Computed values

formula; case; method; remark; result
methylated amorphous SiO2 (a model of SiOCH), with 2.8 Si-CH3 and 1.4 OH per nm²; "reaction O-[C3H9Si]* + MoO2Cl2 → O-MoOCl2(O[C3H9Si])* at a full inhibitor layer of (dimethylamino)trimethylsilane (bound by SiMe3(NMe2) + H* → SiC3H9* + C2H7N; 0.7 per nm²), 1.45 nm² cell"; r2SCAN+rVV10; "one patch of a glass that a learned potential made; the slab may have a lower form"; "atoms-in-molecules (AIM) charge of the reacting Si atom at the transition state 3.01 e; atoms-in-molecules (AIM) charge of the reacting Mo atom at the transition state 2.53 e"
amorphous Si₃N₄ bearing 4.3 fluorine atoms and 4.3 NH groups per square nanometer; reaction RuO4 → RuO4* (with its Ru=O added across a bond of the surface's Si, which opens), 1.16 nm² of surface per supercell; r2SCAN+rVV10; "one patch of a glass that a learned potential made; the slab has a lower form"; "atoms-in-molecules (AIM) charge of the reacting Si atom at the transition state 3.21 e; atoms-in-molecules (AIM) charge of the reacting N atom at the transition state -1.77 e; atoms-in-molecules (AIM) charge of the reacting Ru atom at the transition state 2.36 e; atoms-in-molecules (AIM) charge of the reacting O atom at the transition state -1.05 e"